Computed values

compound & system & method & remark & result \\
\hline
clean In2O3(111) (bixbyite, space group Ia-3) & Si atom (in C3H9Si; bonded to 3 C, and to O of the surface) of the adsorbed product of the step SiMe3(NMe2) → SiMe3* + NMe2*, surface concentration Γ = 0.56 nm⁻² & HSE06 ΔSCF on r²SCAN+rVV10 geometries & not checked against measurements; the product may have lower forms & Si 2p3/2 core-level shift relative to Si bonded to N and 3 C in gas-phase SiMe3(NMe2) 0.03 eV \\
H interstitial in amorphous Ga-Zn-O (Ga:Zn = 1:5) & number of atoms: 150, sample index: 5 & HISS & a learned potential made the glass; not checked against measurements & thermodynamic transition level (+1/-1) below EC (most favorable site per charge state, only hydride configurations at q = -1) -0.32 eV; thermodynamic (+1/-1) level measured downwards from the conduction band minimum, with the site optimized separately for each charge state -0.21 eV \\
V_Ge near the fully strained Si0.75Ge0.25/Si(001) heterointerface & 2.1 Å into the Si0.75Ge0.25 from interface 1, at a site bonded to 4 Si, Fermi level at the VBM of Si0.75Ge0.25, against Ge & HISS & one site in one model; a nearby site is lower; a lower state of another sort isn't counted; not checked against measurements & ΔHf (q = +2) 4.71 eV; ΔHf (q = +1) 4.60 eV; ΔHf (q = 0) 4.72 eV; ΔHf (q = -1) 5.37 eV \\
gas-phase dissociative electron attachment e⁻ + AlH2(NMe3) → AlH2⁻ + NMe3 & - & B2GP-PLYP-D3(BJ)//ωB97X-D3(BJ) & not checked against measurements & 0 K thermochemical limit for the reaction 0.26 eV \\
gas-phase reaction Ru(C2H5)Cp(CO) + Si(OH)3(Si(OH)3) → Ru(Si(OH)3)2(C2H5)Cp(CO) & second reactant: a molecular model of an oxygen vacancy, which is an Si-Si bond; surface modeled: silica & ωB97M-V//ωB97X-D3(BJ) & not checked against measurements & enthalpy of activation at 298 K (singlet pathway, from separated reactants) 64.1 kJ mol⁻¹ \\
HCOOH* + Cl* → HCOO* + HCl* step on the (110) surface of W & - & r²SCAN+rVV10//rev-vdW-DF2 & the same calculation in rev-vdW-DF2 missed its lab check; a lower path, on which other bonds change too, may exist & activation barrier with respect to the separately adsorbed reactants 1.63 eV \\
an O vacancy in a stack of amorphous SiO2 between Mo(110) electrodes with 1.8 more O per nm² & 8.1 Å from the electrode's outer plane at interface 1, in the amorphous SiO2, at a site bonded to 2 Si, 8.9×10¹³ per cm² & DFT-HSE06 & one site in one model; not checked against measurements & E^f at EF of the metal electrode, vs. O2 molecules 5.49 eV; scavenging energy for moving this site's O to an interstitial site inside the electrode (negative = favourable) 4.88 eV; reaction energy for moving this site's oxygen atom to the nearer interface (negative = exothermic) 1.52 eV \\
clean GaN(0001) with N adatoms & reaction 2 N (adatoms) → N2(g) (desorption of a group V dimer) at two adatoms in neighbouring hollows (bare N and bare N), not counting the cost of moving one adatom there from the 2×2 pattern, 1.05 nm² cell & rev-vdW-DF2//r²SCAN+rVV10 & not checked against measurements; a spin crossing wasn't calculated; its electronic state is in doubt & barrier height 2.33 eV \\